Computed values

| crystal | space group | system | method | remark | result |
|---|---|---|---|---|---|
| Nb5Ta | P-62m | - | DFT-PBEsol | - | density of electronic states g(E) within roughly 0.2 eV on either side of the Fermi level 1.333 states/eV per atom |
| Y2Pt2In | P4/mbm | - | r²SCAN+SOC | doubtful | density of electronic states g(E) within roughly 0.2 eV on either side of the Fermi level 0.512 states/eV per atom |
| WTiS4 | Cm | - | vdW-DF-cx | - | V/N 18.0 Å³ per atom |
| Ga5InN6 | P2/m | - | PET-MAD-S 1.6 (machine-learned potential) | - | V/N 9.9 Å³ per atom |
| Ti6NbAl5 | P2/m | - | DFT-r2SCAN | - | V/N 16.3 Å³ per atom |
| BaMgAg2Nb2O8 | P-3 | - | DFT-PBEsol | - | elastic stiffness coefficient c33 131.3 GPa; elastic stiffness coefficient c44 28.00 GPa; isotropic Poisson ratio (VRH) 0.351; longitudinal wave velocity of the polycrystalline aggregate 4.775 km/s; vt (polycrystal) 2.290 km/s; Debye temperature derived from elastic moduli 315.8 K |
| Pb5HgSe6 | C2/m | -0.75% biaxial strain in the (001) plane | DFT-HSE06 | - | theoretical energy band gap 0.68 eV |
| 1T-vanadium(IV) telluride | - | - | MS0 | - | density of electronic states g(E) within roughly 0.2 eV on either side of the Fermi level 0.491 states/eV per atom; mean Fermi speed 3.345 10⁵ m/s; spin polarisation in the vicinity of the Fermi level 61.49 %; max. atomic spin moment ms 1.555 μ_B |
| Cu5Ir | Cmmm | - | PET-OMat-S (machine-learned potential) | without LO-TO splitting | top zone-centre optical mode 238 cm⁻¹ |
| In7Te10 | R32 | under an applied pressure of 3 GPa | DFT-r2SCAN | - | hole effective mass (harmonic mean over directions) 1.668 m_e |
| CuHSe | Ama2 | - | PET-OMAD-S (machine-learned potential) | - | E_f -0.03 eV atom⁻¹ |
| PbGeTe6 | P4/mmm | - | DFT-HSE06 | doubtful: it includes the strain energy of another functional's geometry | E_f 0.00 eV atom⁻¹ |
| LuCo2As2 | I4/mmm | - | DFT-HSE06 | - | magnetic moment 0.38 μB per atom |
| TlMnF6 | R-3 | - | DFT-PBEsol | - | K0 6 GPa |
| Ni7Ag4 | C2/m | - | PBEsol+DMFT | - | largest long-lived d-shell local moment in the paramagnetic state 0.459 μ_B; maximum short-time (τ = 0) d-shell moment 1.034 μ_B; quasi-particle mass in units of the bare band mass 2.908 |
| GeSi13 | Cm | - | DFT-PBEsol | - | V/N 20.3 Å³ per atom |
| Hf3Pt | Cmcm | - | AM05 | doubtful: it includes the strain energy of another functional's geometry | E_f -0.53 eV atom⁻¹ |
| Fe3Al5 | P4/mmm | - | rMS-RPBEl | doubtful: the average over energy may be far from the value at the Fermi level itself, and can even change the other way | density of electronic states g(E) within roughly 0.2 eV on either side of the Fermi level 0.477 states/eV per atom |
| Ba2SrRuS6 | I4/m | - | DFT-PBEsol | doubtful: the average over energy may be far from the value at the Fermi level itself, and can even change the other way | density of electronic states g(E) within roughly 0.2 eV on either side of the Fermi level 0.555 states/eV per atom |
| Na2AuGaF6 | C2/m | on the lattice of Ag2AuGaF6 | PET-MAD-S 1.6 (machine-learned potential) | - | K0 29 GPa |
| CrWN2 | Pmm2 | under biaxial strain of +1.6% in the (001) plane | r²SCAN+rVV10 | - | density of electronic states g(E) within roughly 0.2 eV on either side of the Fermi level 0.671 states/eV per atom; mean Fermi speed 3.203 10⁵ m/s |
| NiAs-type beryllium selenide | - | under an applied pressure of 4 GPa | HLE16 | - | hole effective mass (harmonic mean over directions) 0.422 m_e |
| Sc2GeTe4 | I-4m2 | - | PET-OMAD-S (machine-learned potential) | - | E_f -0.82 eV atom⁻¹ |
| Mn2Ir2Co2GaSi | P-4m2 | under biaxial strain of -0.75% in the (001) plane | DFT-PBEsol | - | V/N 12.3 Å³ per atom |
| Co2NiCuAl4 | Amm2 | - | DFT-HSE06 | - | E_f -0.41 eV atom⁻¹ |
| AgScSiSe4 | I-4 | - | DFT-HSE06 | - | theoretical minimum direct band gap 2.715 eV; hole effective mass (harmonic mean over directions) 1.645 m_e |
| RbYCl2Br2 | R3m | - | DFT-PBEsol | - | hole effective mass (harmonic mean over directions) 1.177 m_e |
| Mg2HgZnS4 | R3m | R3m chemical order, 10% hetero-pairs | DFT-HSE06 | - | V/N 22.8 Å³ per atom |
| RbHg2ScTe4 | I222 | - | DFT-r2SCAN | - | vt (polycrystal) 1.087 km/s; Debye temperature derived from elastic moduli 105.4 K |
| MgPb3Sn2S6 | P3m1 | - | LAK | - | theoretical energy band gap 0.43 eV |
| Nb8Rh | Fmmm | - | DFT-r2SCAN | - | theoretical energy band gap 0.00 eV |
| AgCu2PSe4 | I-42m | - | PET-MAD-S 1.6+D3(BJ) (machine-learned potential) | - | shear modulus (VRH average) 19.44 GPa; Young's modulus E in the Hill approximation 52.99 GPa; elastic stiffness coefficient c11 87.55 GPa; elastic stiffness coefficient c12 60.74 GPa; elastic stiffness coefficient c13 54.33 GPa; elastic stiffness coefficient c33 72.77 GPa |